According to HISS, MgRuO4F (C2/m) has a net magnetization of 0.1 μ_B/atom.